r2SCAN predicts that wurtzite-type AlN with scandium substituted on 50% of the cation sites ((0001) growth plane, +1% biaxial strain, disorder represented by a single quasi-random Al24Sc24N48 supercell) (remark: not checked against measurements) has a stiffened longitudinal acoustic velocity along c of 7.93 km s⁻¹.

r2SCAN predicts that wurtzite AlN with La on 16.7% of the cation sites ((0001) film at 0% biaxial strain, one quasi-random Al40La8N48 cell) (remark: not checked against measurements) has a stiffened longitudinal acoustic velocity along c of 8.74 km s⁻¹.